Calculated properties

| formula | functional | energy above rivals once emptied of Na [meV per atom] |
|---|---|---|
| orthorhombic sodium manganese dioxide | r²SCAN+U | 193 |